According to transition-state theory on ωB97M-V//r2SCAN+rVV10 with a CCSD(T) cluster correction, the reaction O-H* + O-MoO2Cl* → (O)2MoO2* + HCl (later ligand exchange; following O-H* + MoO2Cl2 → O-MoO2Cl* + HCl; the grafted Mo is bonded to one O of the surface) on Si(100)-(2×1), with one OH and one H on each dimer, and every OH on the same side of the row (1.18 nm² cell) (remark: r2SCAN+rVV10 missed its lab check on barriers) has a log10 of the rate coefficient for crossing the barrier, in s⁻¹, at 100 °C of 1.3, a log10 of the rate coefficient for crossing the barrier, in s⁻¹, at 200 °C of 3.6, a log10 of the rate coefficient for crossing the barrier, in s⁻¹, at 300 °C of 5.0 and a log10 of the rate coefficient for crossing the barrier, in s⁻¹, at 400 °C of 6.0.